DFT results

r²SCAN+rVV10 predicts that a shorted FeCAP made of (001)-oriented Pca21 Hf0.5Zr0.5O2 and (111)-oriented, titanium-terminated TiN electrodes (8 cation planes thick, ordered alloy, rock-salt TiN strained to fit the film, abrupt single-domain model, polarization counted from cubic fluorite, with 1 O removed for each outermost cation at its top interface) (remark: not checked against measurements; an energy is sensitive to spin) has an energy difference between the polarities (polarized up minus down) of -0.02 J/m².